Calculated properties

Ge3Si5 (Cm), +1.5% uniaxial strain along [100]
functional: GFN1-xTB (tight binding)
remark: without LO-TO splitting
ω_max(Γ): 438 1/cm

SrSnO3 (Pm-3m), at 20 GPa
functional: MACE-MPA-0 (machine-learned potential)
remark: without LO-TO splitting
ω_max(Γ): 827 1/cm

TiPd₂Ag (Fm-3m)
functional: PBEsol
remark: without LO-TO splitting
ω_max(Γ): 199 1/cm

Sc3Y2Al3N8 (Cm)
functional: MACE-MPA-0 (machine-learned potential)
remark: without LO-TO splitting
ω_max(Γ): 680 1/cm

TaV3C4 (Pm-3m)
functional: PBE
remark: without LO-TO splitting
ω_max(Γ): 724 1/cm

Sb₂POBr (P4/nmm)
functional: SevenNet-0 (machine-learned potential)
remark: without LO-TO splitting
ω_max(Γ): 447 1/cm

CdSnGe₂O₄ (I4mm)
functional: LDA
remark: without LO-TO splitting
ω_max(Γ): 529 1/cm

GeS, two-dimensional structure, +1.5% biaxial strain in its plane
functional: PBE
remark: doubtful: it relaxed to a cell whose proportions differ from the given one's by over 8%; without LO-TO splitting
ω_max(Γ): 340 1/cm